Task: estimate the DFT (r2SCAN) result for thallous phosphate (Tl3PO4) (P6_3).
Answer: max. thickness-shear k² 0.4 %, highest e31,f under substrate clamping 0.17 C/m2 and maximum energy harvesting figure of merit 0.25 GPa